Calculated properties

Crystal & Case & Theory & Remark & IR intensity per cell with the field normal to the surface [km/mol] \\
\hline
amorphous SiO2 surface with 4.1 OH groups per nm² & band of the antisymmetric C-H stretch of CH3 bonded to C (2 modes per cell) at the reacting site before the step O-H* + O-Ru(EtCp)* → (O)2Ru* + EtCpH (earlier: Ru(EtCp)(dmpd) binds at O-H and loses dmpd as Hdmpd; dmpd = 2,4-dimethylpentadienyl), lateral cell size 1.5 nm² & DFT (PBEsol) & not checked against measurements; one small patch, and a learned potential made the glass & 0.1 \\
bare Mo(110) surface & band of the rock of CH2 bonded to C and Zn (one mode per cell) at the reacting site after the step ZnEt2 → ZnEt* + Et*, lateral cell size 1.1 nm² & r²SCAN+rVV10 & not checked against measurements; the product may have lower forms & 1.6 \\
bare Ru(0001) & band of the antisymmetric C-H stretch of CH3 bonded to Si (3 modes per cell) at the reacting site after the step SiMe3* → SiMe2* + Me* (earlier: SiMe3(NMe2) dissociates at its bond to NMe2), 1.0 nm² cell & DFT (PBEsol) & not checked against measurements; the product may have lower forms & 0.2 \\
β-Si3N4(0001) with 6.0 NH2/nm² and 6.0 NH/nm² & band of the twist of NH2 bonded to two Si (mixed with the Mo-N stretch of N bonded to Mo and Si; one mode per cell) at the reacting site after the step N-MoF5* + NH3 → N-MoF4(NH2)* + HF (earlier: MoF6 binds at N-H and loses F as HF; one surface proton had also moved), lateral cell size 1.5 nm² & DFT (PBEsol) & not checked against measurements; the product may have lower forms & 24 \\
clean Si(100)-p(2×2) with buckled dimers & band of the Si-N stretch of N bonded to two C, Hf and Si (one mode per cell) at the reacting site after the step HfCp(NMe2)3 → Hf(C5H5)(NMe2)2* + NMe2*, lateral cell size 1.2 nm² & r²SCAN+rVV10 & not checked against measurements; the product may have lower forms & 3.6 \\
bare Ir(111) surface & band of the symmetric C-H stretch of CH2 bonded to C and Ir (mixed with the antisymmetric C-H stretch of CH3 bonded to C; one mode per cell) at the reacting site before the step ZnEt* → Zn* + Et* (earlier: ZnEt2 dissociates at its bond to Et), lateral cell size 1.0 nm² & rev-vdW-DF2 & not checked against measurements & 3.2 \\
amorphous InGaZnO4 surface with 6.9 OH groups per nm² & band of the wag of CH2 bonded to C and Zn (mixed with the rock of CH3 bonded to C; one mode per cell) at the reacting site after the step O-H* + ZnEt2 → O-ZnEt* + C2H6, lateral cell size 1.2 nm² & r²SCAN+rVV10 & not checked against measurements; one small patch, and a learned potential made the glass; noisy force constants; the product may have lower forms & 11 \\
hydroxylated alpha-Al2O3 (0001) carrying 15.3 × 10¹⁴ bridging OH/cm² & band of the Al-O stretch of OH bonded to two Al (2 modes per cell) at the reacting site after the step O-SiMe3* + ZnEt2 → O-ZnEt* + SiMe3Et (earlier: SiMe3(NMe2) binds at O-H and loses NMe2 as HNMe2), lateral cell size 1.4 nm² & rev-vdW-DF2 & not checked against measurements; the product may have lower forms; less sure, as it couples to atoms that were held & 36 \\
H-terminated 4H-SiC(0001) (one H per surface Si atom) & band of the rock of CH3 bonded to Si (mixed with the antisymmetric Si-C stretch of CH3 bonded to Si; the 2nd highest in wavenumber of 3 such; 2 modes per cell) at the reacting site after the step Si-H* + SiMe3(NMe2) → Si-SiMe3* + HNMe2, lateral cell size 1.0 nm² & DFT (PBEsol) & not checked against measurements; the product may have lower forms & 0.0 \\